Task: estimate the r2SCAN+rVV10//rev-vdW-DF2 result for breakdown of AlH(CH3)Cl already adsorbed on Al/Ni-terminated NiAl(110) into AlHCl* and CH3* (remark: this method puts whole depositions too far uphill).
Answer: energy change of the surface reaction, each species adsorbed on its own 0.51 eV

Task: estimate the DFT-r2SCAN result for an O atom (bonded to 1 In and 3 Zn; 2.63 Å from the defect) at an O vacancy (charge +2; the missing O was bonded to 1 In and 3 Zn; nearest metals Zn at 2.0 Å, In at 2.3 Å, Zn at 2.4 Å, Zn at 2.5 Å and In at 3.6 Å) in a-InGaZnO (In:Ga:Zn = 5:1:6) (remark: such values missed their lab check; a learned potential made the glass).
Answer: ¹⁷O quadrupole coupling constant (C_Q) -3.38 MHz and electric-field-gradient (EFG) asymmetry η 0.44

Task: estimate the DFT-r2SCAN result for a suspended (100)-oriented film, 1.1 nm in thickness, of CoSi (cobalt monosilicide) [P2_13] (20 at. layers, each face Co/Si-term. and cut 0.87 Å above next Co/Si layer, ordered H(ads) on top face, 5.2 at./nm², T = 300 K, I ∥ higher-conductance in-plane <100>, atomic-sphere-projected) (remark: magnetic here, unlike the bulk, perhaps spuriously; functionals differ widely on its moments).
Answer: layer-resolved ballistic conductance fraction (layer 18 from the top, Si plane) 2.4 %, layer-resolved ballistic conductance fraction (layer 19 from the top, Si plane) 2.0 % and layer-resolved ballistic conductance fraction (layer 20 from the top, Co plane) 11.3 %

Task: estimate the B2GP-PLYP-D3(BJ)//ωB97X-D3(BJ) result for the gas-phase dissociative electron attachment e⁻ + Hdmae → CH2NMe2⁻ + CH2OH (parent molecule: 2-dimethylaminoethanol) (remark: not checked against measurements).
Answer: 0 K thermochemical threshold energy 3.63 eV

Task: estimate the transition-state theory on ωB97M-V//r2SCAN+rVV10 result for the reaction [CH3O3S]* + MoO2Cl2 → Cl* + [CH3O3S]MoO2Cl at a full inhibitor layer of methanesulfonic acid (bound by MeSO3H + NH2* → CH3SO3* + NH3; 3.4 per nm²), less one molecule per cell, on amorphous Si3N4 with 4.3 NH2 and 4.3 NH per nm² (1.16 nm² cell, gas at 10 Pa) (remark: not checked against measurements; its edge-sharing tetrahedra may be unusually reactive; one patch of a glass that a learned potential made; the slab has a lower form; with estimated vibrations).
Answer: lg(k/s⁻¹) for the reaction starting from the adsorbed state, 400 °C -4.6

Task: estimate the r2SCAN+rVV10 result for the removal of one surface atom as H2O(g) on TiO2(110) (rutile, initially clean) + 2.6 HF(ads) per nm² (1.15 nm² supercell) (remark: not checked against measurements; a rebuilt layer, which a real surface needn't reach; an upper bound; sensitive to the slab's thickness).
Answer: ΔE_rem (minimum over sites found, any ligands supplied by the surface) 1.27 eV

Task: estimate the HSE06 on r2SCAN geometries result for an In atom (bonded to 5 O; 3.60 Å from the defect) at an O vacancy (charge +2; the missing O was bonded to 2 In, 1 Ga and 1 Zn; nearest metals Zn at 1.9 Å, Ga at 2.0 Å, In at 2.3 Å, In at 3.1 Å and In at 3.6 Å) in low-density a-InGaZnO4 (ρ = 5.24 g/cm³) (remark: such values missed their lab check, which had only other elements; a learned potential made the glass; includes a lasting rearrangement of the glass).
Answer: C_Q(¹¹⁵In) 185 MHz

Q: What does rev-vdW-DF2 give for decomposition of surface-bound SiN to N* and Si* on Si-terminated NbSi2 (10-12)?
A: The d(N–Si) at the transition state for the bond being cleaved is 3.84 Å, the rigid-slab imaginary frequency at the first-order saddle point, given as a positive number is 56 cm⁻¹, the net Bader charge on the adsorbate in the activated complex is -1.47 e and the zero-point vibrational energy correction to the forward reaction barrier is -0.01 eV.

Task: estimate the scalar-relativistic r2SCAN result for the Ga + Sr system (two neutral atoms in free space) (lowest-energy state found, μ > 0 for Sr(δ+) polarity).
Answer: dipole moment at a separation of 0.6 Å 4.63 D, dipole moment at a separation of 0.7 Å 3.96 D, dipole moment at a separation of 0.8 Å 4.37 D, dipole moment at a separation of 0.9 Å 5.86 D, dipole moment at a separation of 1 Å 6.26 D and dipole moment at a separation of 1.1 Å 6.57 D

Q: What does CCSD(T)//ωB97X-D3(BJ) give for gas-phase negative ion formation via e⁻ + FeBr2(CO) → FeBr(CO) + Br⁻ (remark: not checked against measurements)?
A: The 0 K thermochemical threshold energy is -0.26 eV.

Task: estimate the PBEsol ΔSCF on r2SCAN+rVV10 geometries result for a Si atom (bonded to O and 3 C) of intact adsorbed SiMe3(OEt) on HfO2 (amorphous, 6.7 surface OH per nm²) (0.84 nm⁻² coverage) (remark: its lab check passed, but had no case like this; one small patch, and a learned potential made the glass).
Answer: Si 2p3/2 core-electron binding energy (CEBE) from the adsorbate-free substrate's vacuum level on a scale anchored to one measured line 105.72 eV

Task: estimate the ωB97M-V/C-PCM//B3LYP-D4 result for the aqueous cleavage of the Ga-O bond of Ga(OH)2(H2O)-OSn(OH)3 (a cluster model of an oxide of In, Ga, Zn or Sn, such as IGZO or ITO) by water (neat H₂O, hydrolytic route, 3 added explicit H₂O) (remark: this method missed its lab check; the change with temperature is unreliable; the metal has fewer neighbors than in many solids, so may react far more easily than its film; the metal may hold too few waters; ωB97M-V's barriers on metals are below measured ones; forms with a further bridge, which can be much lower, were left out).
Answer: log10 of the pseudo-first-order Eyring rate constant per bond in s⁻¹ at 80 °C in pure water 8.6 and log10 of the pseudo-first-order Eyring rate constant per bond in s⁻¹ at 160 °C in pure water 9.3